Computed values

Crystal & Space group & System & Functional & Lowest optical phonon at the zone centre (negative if imaginary) [cm⁻¹] \\
\hline
tetragonal Cd$_5$SeTe$_4$ & I$\bar{4}$ & - & PET-MAD-S 1.6 (machine-learned potential) & 39.52 \\
orthorhombic CsAgSe & Cmcm & - & DFT-PBEsol & 20.21 \\
monoclinic Ca$_3$MgTe$_4$O$_{16}$ & C2 & - & MACE-MPA-0 (machine-learned potential) & 92.61 \\
orthorhombic MoNb$_5$Co$_4$Ni$_2$ & Imm2 & - & PET-OMat-S (machine-learned potential) & -91.09 \\
tetragonal CrNiAl$_2$ & P4/mmm & - & DFT-PBEsol & 194.3 \\
hexagonal Sr$_5$Ga$_5$Sn & P$\bar{6}$m2 & - & PET-MAD-S 1.6 (machine-learned potential) & 59.46 \\
trigonal GaAl$_2$P$_3$ & P3m1 & - & DFT-r2SCAN & 87.44 \\
triclinic C$_6$H$_8$In$_2$O$_4$ & P$\bar{1}$ & - & rVV10 & 54.02 \\
rhombohedral La$_4$Tl$_3$ & R$\bar{3}$ & - & DFT-r2SCAN & -50.60 \\
rhombohedral MgCdSeTe & R3m & - & DFT-PBEsol & 38.53 \\
rhombohedral Pd$_2$Cu$_3$Ni$_2$ & R3m & - & EAM (force field) & 40.05 \\
hexagonal LaGa$_2$ & P6/mmm & +2% strain along [1$\bar{1}$00], no Poisson relaxation & DFT-r2SCAN & 56.51 \\
rhombohedral H$_4$MnSb$_3$NS$_6$ & R3 & - & PET-OMat-S (machine-learned potential) & 53.43 \\
tetragonal GdSc$_2$ZnN & P4/mmm & - & PBEsol+U+D3(BJ) & 97.65 \\
GaWBa$_{2}$O$_{6}$ & #225 & - & PET-MAD-S 1.6 (machine-learned potential) & 145.3 \\
orthorhombic ScPd$_2$Ga & Cmcm & - & MACE-MPA-0 (machine-learned potential) & 76.39 \\